Calculated properties

| Compound | Space group | System | Functional | Remark | Result |
|---|---|---|---|---|---|
| oxygen vacancy in amorphous indium–gallium–tin oxide (In:Ga:Sn atomic ratio 1:1:1) | - | - | DD-PBE0 | a learned potential made the glass; leaves out levels buried in the valence band; some of its traps are shallow in r2SCAN, and may ionise in a larger cell | standard deviation over sites of the filled Kohn-Sham defect level (charge 0) 0.39 eV |
| zinc-blende InP | F-43m | phosphorus-magnesium pair (PIn–MgIn), charge +1, atom: P with 4 P at 2.21 to 2.25 Å, part of the defect | DFT (r2SCAN) | - | Bader charge of P (ground state) 0.06 e; change in the Bader charge of P (from the perfect crystal) 0.88 e |
| hydroxylated monoclinic HfO2(001), with 7.6 bridging OH per nm² | - | surface O atom (bonded to H and 2 Hf; 0.2 Å below the adsorbate-free surface's top heavy atom) beside reacted NF3 (split into NO (with O from the slab, on O) and 3 × F (on Hf)), coverage 0.95 per nm² | PBEsol ΔSCF on r2SCAN+rVV10 geometries | its lab check passed, but had no case like this; other products may be lower | core-level O 1s binding energy (from the vacuum level of the adsorbate-free surface, calibrated to one measured line) 537.49 eV; core-level O 1s binding-energy shift (relative to the substrate's own line) 2.08 eV |
| polar orthorhombic (Pca21) HfO2 with Y on 12.5% of the cation sites and compensating vacancies on 3.12% of the O sites, with the dopants filling adjacent cation planes in turn, normal to the polar phase's b axis | - | zero external stress, Hf28Y4O62 periodic cell, one domain, index 1 for the long axis and 3 for the polar axis, pointing along P relative to fluorite | DFT (r2SCAN) | not checked against measurements | piezoelectric constant d33 -1.3 pm/V; piezoelectric constant d31 -2.4 pm/V; piezoelectric constant d32 -2.0 pm/V; piezoelectric constant d15 -1.5 pm/V; piezoelectric constant d24 6.5 pm/V; piezoelectric constant d33,f of a clamped film (along c) -2.63 pm/V |
| hexagonal La2O3 | - | vacancy-zirconium pair (VO–ZrLa), charge +2, spin 1/2, on the O site with 4 La at a mean 2.39 Å, about C3v symmetry, nucleus: La with 7 O at 2.35 to 2.79 Å, 3.72 Å from the atom with the most spin | hybrid DFT (HSE06) | - | net spin on the atom (in its Voronoi cell) 0.030 electrons; net s spin on the atom (in its PAW sphere) 0.001 electrons; net p spin on the atom (in its PAW sphere) 0.001 electrons; net d spin on the atom (in its PAW sphere) 0.006 electrons; net f spin on the atom (in its PAW sphere) 0.004 electrons |
| ordered Hf0.5Zr0.5O2 | Pc | yttrium-tungsten pair (YHf–WHf), polar orthorhombic phase, Hf and Zr in alternate (001) planes, charge -1, spin 1, about C1 symmetry, nucleus: Zr with 7 O at 2.05 to 2.24 Å, 3.43 Å from the atom with the most spin | DD-PBE0 on HSE06 geometries | hardly checked against measurements for such a metal; the isotropic part is numerically unsure by about 3 MHz; the isotropic part lacks core polarization | isotropic ⁹¹Zr hyperfine coupling a -8.24 MHz |
| interstitial H in amorphous In-Mg-O with an In/Mg atomic ratio of 5/1 | - | averaged over sites | hybrid DFT (HSE06) | a learned potential made the glass; not checked against measurements; some of its traps are shallow in r2SCAN, and may ionise in a larger cell | energy as a hydroxyl beside two trapped electrons less that as a hydride (charge -1) -0.43 eV |
| hexagonal InN | - | substitutional arsenic impurity at the nitrogen site (AsN), electrically neutral | DFT (r2SCAN) | - | displacement of As from the lattice site 0.04 Å |
| a-InGaZnO (In:Ga:Zn = 3:1:2) | - | In atom (bonded to 6 O; 3.34 Å from the defect) at an O vacancy with one H 2.3 Å away (charge -1; as H on metal; the missing O was bonded to 3 In and 1 Ga; the metals nearest to the vacant site are Ga at 1.8 Å, In at 2.1 Å, In at 2.3 Å, In at 2.7 Å and Zn at 3.0 Å) | DFT (r2SCAN) | not checked against measurements; a learned potential made the glass; the structure isn't a minimum in HSE06; it may ionize in a larger cell; metals trap two of the electrons, and in HSE06 such forms are almost never as stable as charge +1; without the cell's charged background, about 0.2 eV higher per unit of positive charge; with the core hole its sign may differ | initial-state In 1s binding-energy shift (relative to its element's mean in the defect-free film) -0.22 eV; initial-state In 1s binding-energy shift (relative to the same atom without the defect) 0.07 eV |
| Mo(110)-(2×1)-O surface (0.5 ML, threefold hollow sites) | - | reaction MoO2Cl2 → MoO2Cl* + Cl* (dissociative adsorption), in-plane supercell area 1.12 nm² | r2SCAN+rVV10 | its electronic state is in doubt; other bonds change too | Bader charge of the reacting Cl atom at the transition state -0.59 e |
| diamond-cubic Ge | Fd-3m | S on Ge's site next to Si on Ge's site, at the measured lattice, charge +1, spin 1/2, about Cs symmetry, nucleus: S with 1 Si at 2.26 Å and 2 Ge at 2.45 Å, part of the defect, 2.97 Å from the atom with the most spin | hybrid DFT (HSE06) | the isotropic part lacks core polarization | isotropic ³³S hyperfine coupling a 106 MHz; axial ³³S hyperfine coupling b (A∥ = a + 2b) 7.61 MHz |
| unpassivated Si(111) surface in the 2×2 adatom–rest-atom structure | - | surface Si atom (bonded to 3 Si, and to Cl of the adsorbate; 0.2 Å above the adsorbate-free surface's top heavy atom) beside reacted HCl (split into Cl (on Si) and H (on Si)), surface coverage 0.65 nm⁻² | r2SCAN ΔSCF on r2SCAN+rVV10 geometries | the real surface's full reconstruction is left out; other products may be lower | core-level Si 2p3/2 binding energy (from the vacuum level of the adsorbate-free surface, calibrated to one measured line) 105.10 eV; core-level Si 2p3/2 binding-energy shift (relative to the substrate's own line) 1.02 eV; initial-state part of the Si 2p3/2 shift (relative to the substrate's own line) 1.03 eV; final-state (screening) part of the Si 2p3/2 shift (relative to the substrate's own line) -0.01 eV |
| BN | F-43m | boron antisite on the nitrogen site (BN), charge +3, spin 1/2, about C1 symmetry, nucleus: N with 4 B at 1.55 to 1.58 Å, 2.02 Å from the atom with the most spin | PBEsol on HSE06 geometries | this charge is never the stable one | isotropic ¹⁴N hyperfine coupling a 26.7 MHz; axial ¹⁴N hyperfine coupling b (A∥ = a + 2b) 6.25 MHz; quadrupole coupling eQVzz/h of ¹⁴N 0.79 MHz; net spin on the atom (in its Voronoi cell) 0.105 electrons |
| Si2Cl6(ads) on NiSi(111) (Ni/Si-terminated, precovered with Cp at 1.9 × 10¹⁴ cm⁻²) | - | slab cell with a surface area of 1.54 nm² | rev-vdW-DF2 | - | Cl-Si bond length within the adsorbate 2.05 Å; Si-Si bond length within the adsorbate 2.37 Å |
| a-InGaZnO (In:Ga:Zn = 1:4:1) | - | Ga atom (bonded to 4 O; 2.93 Å from the defect) at an O vacancy holding two H (charge +2; as one H on metal and a hydroxyl; the missing O was bonded to 1 In, 1 Ga and 2 Zn; nearest metals Zn at 1.9 Å, Zn at 2.0 Å, Ga at 2.2 Å, In at 2.4 Å and Ga at 3.5 Å) | DFT (r2SCAN) | such values missed their lab check; a learned potential made the glass; the structure isn't a minimum in HSE06 | quadrupole coupling C_Q of ⁷¹Ga 19.2 MHz; field-gradient asymmetry η 0.58 |
| alpha-quartz SiO2 | P3_221 | copper-hafnium pair (Cu_i–Hf_Si), charge +2, spin 1/2, about C1 symmetry, nucleus: O with 2 Si at 1.68 Å and 1 Cu at 1.92 Å, 1.92 Å from the atom with the most spin | hybrid DFT (HSE06) | - | net p spin on the atom (in its PAW sphere) 0.038 electrons |
| amorphous oxide of In and Ga in the atomic ratio 1:2 | - | In atom (bonded to 6 O at 2.11 to 2.29 Å), pristine, quenched model 7 | DFT (r2SCAN) | such values missed their lab check, which had only other elements; a learned potential made the glass | quadrupole coupling C_Q of ¹¹⁵In 108 MHz; field-gradient asymmetry η 0.82 |
| the reaction chain-C6* → CCCCC* + C* on Al/Co-terminated CoAl(110) | - | chain-C6: a chain of bare carbon atoms | harmonic transition-state theory on optB88-vdW//rev-vdW-DF2 | the same calculation in rev-vdW-DF2 missed its lab check on barriers | log10 of the backward rate constant in s⁻¹ (300 °C, per site at unit coverages) 0.9 |
| ZrAl3 | I4/mmm | freestanding [100]-oriented nanowire, 0.62 nm in diameter,, D0₂₃ structure, repeat unit Al5Zr2 (7 atoms) | DFT (r2SCAN) | magnetic here, unlike the bulk, perhaps spuriously | density of states at the Fermi level 0.515 states/(eV atom) |
| a-SiO2-coated a-InGaZnO4 (model structure 2) | - | O atom (bonded to 2 Si at 1.64 to 1.65 Å with an angle of 113°; 3.2 Å from the defect's centre; 5.2 Å into the amorphous SiO2 from the interface) at an O vacancy with added H (charge +1; 5.7 Å into the amorphous SiO2 from the interface) in a stack | r2SCAN ΔSCF on HSE06 geometries | atoms' shifts narrowly missed their lab check; one small model of the interface; includes this model's interface dipole | core-level O 1s binding-energy shift (relative to the mean line inside the amorphous InGaZnO4 without the defect) 2.56 eV |
| pristine Al(110) after an uptake of 2.2 F atoms nm⁻² | - | recoil ejection of F from the surface, outermost F coordinated to 1 Al of the surface, kicked straight out along the normal, lateral cell area 0.90 nm², 0 K | DFT (r2SCAN) | - | length of its F-Al bond to the surface (before the kick) 1.67 Å; Bader charge of the kicked F (before the kick) -0.88 e; mean Bader charge of the Al bonded to it (before the kick) 0.89 e |
| bare (0001)-oriented β-Si3N4 surface | - | C atom (bonded to H and 2 C; one of 4 alike) of intact adsorbed ZrCp(NMe2)3, surface coverage 0.67 nm⁻² | r2SCAN ΔSCF on r2SCAN+rVV10 geometries | not checked against measurements; the surface is metastable, as it has a lower form; partly dissociated, with a bond stretched by over 18% | core-level C 1s binding-energy shift (relative to C bonded to H, 2 C and Zr in gaseous ZrCp(NMe2)3) -0.80 eV; initial-state part of the C 1s shift (relative to C bonded to H, 2 C and Zr in gaseous ZrCp(NMe2)3) 0.06 eV; final-state (screening) part of the C 1s shift (relative to C bonded to H, 2 C and Zr in gaseous ZrCp(NMe2)3) -0.86 eV |
| cerium-doped c-SrTiO3 (Pm-3m) (Ce on 12.5% of Ti sites, 2.1×10²¹ Ce atoms per cm³) | - | neutral dopants arranged periodically, fixed undoped r2SCAN cell, without spin-orbit interaction | HSE06 on r2SCAN geometries | not checked against measurements; forms that distort the whole host were lower; other states lie between the host-like edges | computed gap between the doped cell's filled and empty bands (at the sampled k-points) 3.428 eV |
| oxygen vacancy near the a-Al2O3/a-SiO2 interface | - | 6.1 Å into the amorphous SiO2 from interface 1, total charge 0, reaction: among the atoms of Si-Si + a free H atom, a step that forms Si-H | RPBE + transition-state theory with a kT/h prefactor | one path at one site in one model; a more direct path may be much lower; may include a change elsewhere in the stack; not checked against measurements | log10 of the zero-point-corrected reverse rate per second (at 125 °C) -25.0; log10 of the zero-point-corrected reverse rate per second (at 400 °C) -9.3 |